Calculated properties

Q: What does PBEsol on rescaled r2SCAN geometries give for interstitial B (Bᵢ) diffusion in copper dialuminide (space group I4/mcm, no. 140) (remark: not checked against measurements)?
A: The Em along [001] (no ZPE) is 0.29 eV and the diffusion barrier along [001] with r2SCAN zero-point correction is 0.27 eV.